Simulation summary

Crystal  Functional  Remark  Result
P4/nmm BiOI(001)/Pbca ZnSb(100) stack  r2SCAN+rVV10  -  interfacial work of separation 0.224 J/m²; d_min (film–substrate) 3.67 angstrom; interfacial dipole shift -0.106 eV
Fm-3m SrF2(110)/Pm-3m KMnF3(110) stack  r2SCAN+rVV10  -  interfacial work of separation 0.607 J/m²; d_min (film–substrate) 2.39 angstrom; interfacial dipole shift -0.740 eV
Pna21 ZnGeN2(100)/R-3m MgCN2(01-12) stack  r2SCAN+rVV10  -  interfacial work of separation 1.58 J/m²; d_min (film–substrate) 1.96 angstrom; interfacial dipole shift 0.996 eV
P63mc GaN(11-20)/Cm AlGa3N4(010) [wurtzite (11-20)] stack  r2SCAN+rVV10  -  interfacial work of separation 4.53 J/m²; d_min (film–substrate) 1.89 angstrom; interfacial dipole shift 0.0946 eV
Pm-3m NiAl(110)/P63/mmc InGaO3(11-20) stack  r2SCAN+rVV10  this method failed a lab check: work of separation  interfacial work of separation 1.82 J/m²
F-43m HfPdSn(100)/Pca21 PtGeSe(010) stack  r2SCAN+rVV10  -  interfacial work of separation 2.17 J/m²; d_min (film–substrate) 2.65 angstrom; interfacial dipole shift -1.33 eV
Pm-3m ScF3(110)/R-3c RhF3(10-14) stack  r2SCAN+rVV10  -  interfacial work of separation 1.91 J/m²; d_min (film–substrate) 1.95 angstrom; interfacial dipole shift 1.23 eV
interface between Fe(110) and Ta-terminated TaN(10−11) (tungsten carbide type)  r2SCAN+rVV10  -  interfacial work of separation 4.53 J/m²; metal–substrate work of adhesion Wa (not exceeding 2σ_metal) 4.53 J/m²; Young contact angle θY 53.4 degrees; interfacial separation 2.18 angstrom
P63/mcm Nb5N6(0001)/Fm-3m PbSe(111) stack  r2SCAN+rVV10  this method failed a lab check: work of separation  interfacial work of separation 1.64 J/m²
Fm-3m MgS(100)/Fd-3m MgSc2S4(100) stack, fit 3  r2SCAN+rVV10  -  interfacial work of separation 0.389 J/m²; d_min (film–substrate) 2.47 angstrom; interfacial dipole shift -1.02 eV
Fm-3m Cu(111)/Cmcm YBO3(100) stack  r2SCAN+rVV10  this method failed a lab check: work of separation  interfacial work of separation 1.18 J/m²
P63/mmc BN(0001) on P42/nmc HfO2(001)  r2SCAN+rVV10  -  interfacial work of separation 0.328 J/m²; d_min (film–substrate) 2.77 angstrom; interfacial dipole shift -0.0758 eV
Fm-3m NaBr(110)/I-4 ZnAl2Te4(100) stack, fit 3  r2SCAN+rVV10  -  interfacial work of separation 0.124 J/m²; d_min (film–substrate) 3.29 angstrom; interfacial dipole shift 0.127 eV
P42/mnm CrO2(100)/P42/mnm TiO2(100) stack  r2SCAN+rVV10  this method failed a lab check: work of separation  interfacial work of separation 2.55 J/m²
F-43m AgI(111)A/P41212 TeO2(100) stack, fit 3  r2SCAN+rVV10  -  interfacial work of separation 0.412 J/m²; d_min (film–substrate) 2.31 angstrom; interfacial dipole shift 1.10 eV
Im-3m W(110)/F-43m CuI(100) stack  r2SCAN+rVV10  this method failed a lab check: work of separation  interfacial work of separation 1.84 J/m²
Fm-3m Rh(100)/P42/n Zr3Ge(110) stack, fit 4  r2SCAN+rVV10  -  interfacial work of separation 5.82 J/m²; d_min (film–substrate) 2.47 angstrom; work function difference (Rh minus Zr3Ge) 1.43 eV
I-42d ZnSiAs2(110)/P-4m2 Ga2AsP(100) [zincblende (110)] stack  r2SCAN+rVV10  -  interfacial work of separation 1.90 J/m²; d_min (film–substrate) 2.29 angstrom; interfacial dipole shift 0.0295 eV
Pm-3m KMgF3(100)/Pna21 ZnCl2(010) stack  r2SCAN+rVV10  -  interfacial work of separation 0.413 J/m²; d_min (film–substrate) 1.96 angstrom; interfacial dipole shift -1.47 eV
Fm-3m ZrN(100)/Pmc21 AlGaN2(010) [wurtzite (10-10)] stack  r2SCAN+rVV10  this method failed a lab check: work of separation  interfacial work of separation 1.85 J/m²
R-3m Sb(0001)/I41/amd WB(001) stack  r2SCAN+rVV10  -  interfacial work of separation 1.42 J/m²; d_min (film–substrate) 2.35 angstrom; work function difference (Sb minus WB) -0.342 eV
Fm-3m CeO2(110)/F-43m AlP(110) stack  r2SCAN+rVV10  -  interfacial work of separation 2.03 J/m²; d_min (film–substrate) 1.78 angstrom; interfacial dipole shift -2.55 eV
Pm-3m NiAl(110)/Fm-3m Cu(110) stack  r2SCAN+rVV10  -  interfacial work of separation 3.12 J/m²; d_min (film–substrate) 2.37 angstrom; work function difference (NiAl minus Cu) 0.396 eV
P-3m1 MgO2H2(0001)/P-3m1 CaMg2Sb2(0001) stack  r2SCAN+rVV10  -  interfacial work of separation 0.553 J/m²; d_min (film–substrate) 2.18 angstrom; interfacial dipole shift -3.03 eV